Calculated properties

Task: estimate the r²SCAN result for an O atom (bonded to 1 In, 2 Ga and 1 Zn at 1.88 to 2.40 Å) in non-crystalline In–Ga–Zn oxide with [In]:[Ga]:[Zn] = 1:4:1 (defect-free, quenched sample 5) (remark: such values missed their lab check; a learned potential made the glass).
Answer: ¹⁷O quadrupole coupling C_Q (eQV_zz/h) -4.16 MHz and quadrupole asymmetry parameter η 0.46